clean GaN(10-10), ordered monolayer of the thiol C2H6S (R-SH → RS* + H*, R = ethyl, H* on a surface anion), 2.43 molecules per square nanometre, with 2 in the computational cell
functional: rev-vdW-DF2
average number of bonds anchoring the adsorbate to the surface: 1.5 per molecule
average length of the bonds between the molecule's sulfur and surface gallium: 2.41 Å

amorphous Ta$_3$N$_5$ with one added Ni atom, E$_F$ − E$_{VBM}$ = E$_g$/2
functional: HSE06 on r²SCAN geometries
remark: not checked against measurements; a learned potential made the glass
equilibrium charge state: 2 e

CNH adsorbed on Al-terminated Ni2Al3(10-11)
functional: optB88-vdW//rev-vdW-DF2
remark: the same calculation in rev-vdW-DF2 missed its lab check
formation energy (gas-phase references: CH$_4$, NH$_3$, H$_2$): 1.29 eV

Fe6 cluster on Pt(111), best structure from the search, no reaction with the substrate
functional: r²SCAN+rVV10
remark: this method missed its lab check; includes a change of the slab's own moment; the program warned about an electronic state
average adatom–adatom binding energy per atom of the cluster, isolated-adatom reference (positive = attractive): -0.02 eV
detachment energy of one atom to an isolated adatom: 0.03 eV
excess energy per atom relative to the bulk metal: 0.22 eV
E$_b$/n relative to isolated gas-phase atoms (positive = bound): 4.66 eV
energy required to break up into separate 4- and 2-atom clusters on the surface: 0.21 eV
energy required to break up into separate 3- and 3-atom clusters on the surface: 0.10 eV

Nb4N3 (I4/mmm), Mo migration by the interstitial mechanism
functional: HSE06 on r²SCAN geometries
remark: not checked against measurements; a lower path may be missing; a hybrid on so coarse a k-mesh is unreliable in a metal
3D migration barrier: 2.50 eV

Rh(acac)(CO)$_2$ adsorbed on Rh(111) precovered with 11.4 Al per nm², 1.57 nm² cell, acac: acetylacetonate
functional: rev-vdW-DF2
remark: this method missed its lab check on clean surfaces; the surface itself rearranges; a bond is so stretched that an adsorbate may be little more than its pieces; it may split as it lands; the layer has a lower arrangement that the search missed; the search may have missed a lower arrangement of the layer; it binds differently on the clean surface
change in adsorption energy relative to the clean surface (positive = weaker binding): -0.88 eV

amorphous-phase Ga$_2$O$_3$, O atom (bonded to 4 Ga at 1.96 to 2.11 Å), no defects, quench #7
functional: HSE06 on r²SCAN geometries
remark: such values missed their lab check; a learned potential made the glass
nuclear quadrupole coupling constant C_Q of ¹⁷O: -1.27 MHz

trigonal diniobium nitride (P-31m, No. 162), dissolved Pd, chemical-potential range limited by precipitation of the pure elements or by vacancies forming spontaneously, without other compounds as competing phases
functional: RPBE on r²SCAN geometries
remark: not checked against measurements; a lower, disordered structure isn't counted; this route is in doubt
equilibrium activation energy for diffusion by the interstitial mechanism, relative to its most stable site (Nb-rich limit): 4.03 eV
equilibrium activation energy for diffusion by the interstitial mechanism, relative to its most stable site (N-rich limit): 5.25 eV

K on Ta's site in amorphous TaC, mean over sites
functional: RPBE on r²SCAN geometries
remark: not checked against measurements; a learned potential made the glass; some hops differ from the host atom's; only 1 site gave a value; sites were chosen for an easy hop of the host's atom
ΔE$_a$ vs Ta self-diffusion, vacancy hop (barrier difference − binding): -2.52 eV

cubic scandium nitride (Fm-3m, No. 225), shear plane (111), shear direction [11-2], remaining stresses zero
functional: RPBE
remark: past the first instability in r2SCAN
shear component of the Cauchy stress at an imposed shear strain of 10.5%: 14.6 GPa
shear component of the Cauchy stress at an imposed shear strain of 14%: 19.0 GPa
shear component of the Cauchy stress at an imposed shear strain of 17.5%: 23.0 GPa
shear component of the Cauchy stress at an imposed shear strain of 21%: 26.5 GPa
shear component of the Cauchy stress at an imposed shear strain of 24.5%: 29.4 GPa
shear component of the Cauchy stress at an imposed shear strain of 28%: 31.7 GPa

wurtzite aluminum nitride, $\mathrm{Ir_{Al}}$ center, q = -1, spin state 2S = 3
functional: PBEsol
distance between Ir and its nearest N neighbour: 2.07 Å
spring constant for stretching between iridium and the closest nitrogen atom: 7.8 eV/Å²
d(Ir–N) for the 2nd–4th nearest N atoms: 2.13 Å
Ir–N stretching force constant for the 2nd to 4th nearest N atoms: 6.4 eV/Å²

monoclinic zirconia (P2$_1$/c, No. 14), $\mathrm{Ti_{Zr}}$–$\mathrm{V_{O}}$ pair, charge -1, spin 1/2, on the O site with 3 Zr at a mean 2.09 Å, about C1 symmetry, nucleus: Zr with 6 O at 2.04 to 2.29 Å, 3.85 Å from the atom with the most spin
functional: PBEsol on HSE06 geometries
atomic spin population (Voronoi partitioning): -0.049 electrons

AlN (space group P63mc) doped with 1.3×10²¹ cm⁻³ Sn (2.78% of the Al sublattice), regularly spaced neutral dopants, constrained to the pristine r2SCAN cell, no SO coupling
functional: HSE06 on r²SCAN geometries
remark: not checked against measurements
computed mean energy of the minority-spin in-gap impurity band above the valence band maximum: 5.31 eV
computed bottom of the dopant-induced minority-spin band in the bandgap, referenced to the top of the valence band: 4.98 eV
computed minority-spin in-gap impurity band maximum above the valence band edge: 5.40 eV
percentage occupancy of the spin-down (minority) impurity band in the gap: 0.0 %
fraction of the minority-spin in-gap impurity band localized on Sn: 30 %
in-gap IB weight on the NN atoms of Sn (minority spin, ↓): 47 %

amorphous gallium-zinc oxide (1:5 Ga:Zn), O atom (bonded to 4 Zn at 1.93 to 2.03 Å), no defects, quench #3
functional: r2SCAN
remark: such values missed their lab check; a learned potential made the glass
nuclear quadrupole coupling constant C_Q of ¹⁷O: -1.97 MHz
asymmetry η$_Q$ of the quadrupole coupling tensor: 0.49

amorphous gallium-zinc oxide (2:1 Ga:Zn), Ga atom (with a share of the trapped electrons; neighbours O at 1.88, 1.89 and 1.93 Å; nearest metal Ga at 2.56 Å; 1.65 Å from the defect) at an O vacancy (charge 0; the missing O was bonded to 2 Ga and 1 Zn; nearest metals Ga at 1.4 Å, Ga at 1.6 Å, Zn at 2.4 Å, Ga at 3.1 Å and Ga at 3.3 Å)
functional: r2SCAN
remark: not checked against measurements; a learned potential made the glass; with the core hole its sign may differ
initial-state gallium 1s core-electron binding energy minus its mean value in the film without defects: 0.11 eV
initial-state ΔBE(Ga 1s) vs. the same atom without the defect: -0.02 eV

free-standing hexagonal BN monolayer with one B atom replaced by Mn
functional: HSE06
remark: depends on the cell's size; a hybrid suits the metal reservoir poorly; not checked against measurements
formation energy when neutral (from α-Mn and α-B): 5.32 eV

RuO4 adsorbed on Ru/Si-terminated CsCl-type RuSi(110) precovered with 4.1 N(CH3)2 per nm², 0.97 nm² cell
functional: RPBE//rev-vdW-DF2
remark: the same calculation in rev-vdW-DF2 missed its lab check on clean surfaces; the surface itself rearranges; the layer rearranges into a higher form than its reference, and a lower one may exist; an adsorbed state may be short-lived
adsorbate binding energy (negative = attractive): -1.83 eV
change in adsorption energy relative to the clean surface (positive = weaker binding): 1.32 eV

a-In–Ga–Zn–O with cation ratio In:Ga:Zn = 2:1:2, O atom (bonded to 2 In, 1 Ga and 1 Zn; 2.85 Å from the defect) at an O vacancy with one H 2.3 Å away (charge -1; as H on metal; the missing O was bonded to 2 In and 1 Zn; the metals nearest to the vacant site are In at 1.6 Å, In at 1.8 Å, Zn at 2.3 Å, Zn at 2.8 Å and Zn at 3.3 Å)
functional: r2SCAN
remark: such values missed their lab check; a learned potential made the glass; metals trap two of the electrons, and in HSE06 such forms are almost never as stable as charge +1
nuclear quadrupole coupling constant C_Q of ¹⁷O: 2.41 MHz
asymmetry η$_Q$ of the quadrupole coupling tensor: 0.53

amorphous indium-zinc oxide (2:1 In:Zn), O atom (bonded to 2 In and 1 Zn; 3.04 Å from the defect) at an O vacancy (charge +2; the missing O was bonded to 3 In; nearest metals In at 2.3 Å, In at 2.3 Å, In at 2.4 Å, Zn at 3.1 Å and In at 3.6 Å)
functional: LAK on r²SCAN geometries
remark: such values missed their lab check; a learned potential made the glass
nuclear quadrupole coupling constant C_Q of ¹⁷O: 3.99 MHz

near-interface As vacancy in Al$_2$O$_3$/In$_{0.5}$Ga$_{0.5}$As(110), In$_{0.5}$Ga$_{0.5}$As side of interface 1 (upper (110) face, against Al$_2$O$_3$), 3.1 Å deep, coordinated by 2 Ga + 2 In
functional: HSE06
remark: one site in one model; one charge is only metastable; includes a wider rearrangement of the stack; not converged with the cell's size; this method missed its lab check; includes rebonding
ΔQ between the relaxed geometries of charge states -1 and -3: 15.6 amu^½ Å

6-fold site of α-AlF$_3$(01-12), reaction Al(NMe2)* + 2 F* → Al vacancy + AlF2(NMe2)(g) at a top Al atom (originally bonded to 6 F), 1.92 nm² surface cell
functional: rev-vdW-DF2//r²SCAN+rVV10
remark: not checked against measurements
desorption energy (E$_{des}$) of the etch product: 4.56 eV

an extra B atom in amorphous Ta39Al14N47, relaxed from the largest voids, mean over sites
functional: RPBE on r²SCAN geometries
remark: the same calculation in r2SCAN missed its lab check; a learned potential made the glass; some hops don't start from their lowest state; single hops understate the barrier to diffusion
E$_m$ of the easiest single hop: 1.06 eV
E$_{sol}$ at the saddle point of the easiest hop, referenced to bulk B: 1.91 eV

an extra Be atom in amorphous Ru70Ta30, relaxed from the largest voids, mean over sites
functional: r2SCAN
remark: this method missed its lab check; a learned potential made the glass; some hops end in hardly any well; single hops understate the barrier to diffusion
E$_m$ of the easiest single hop: 1.22 eV

amorphous indium-gallium oxide (2:1 In:Ga), In atom (neighbours O at 2.06, 2.10, 2.16 and 2.16 Å; nearest metal In at 3.18 Å; 2.01 Å from the defect) at an O vacancy (charge +1; the missing O was bonded to 2 In and 1 Ga; nearest metals In at 2.0 Å, Ga at 2.0 Å, In at 2.0 Å, In at 3.5 Å and In at 3.9 Å)
functional: LAK on r²SCAN geometries
remark: a learned potential made the glass; the structure isn't a minimum in HSE06; it may ionize in a larger cell; this form is never the stable one in HSE06
s-orbital spin population in the atom's PAW sphere: 0.056 electrons
n$_p$↑ − n$_p$↓ within the atomic PAW sphere: 0.037 electrons
d-orbital spin population in the atom's PAW sphere: 0.006 electrons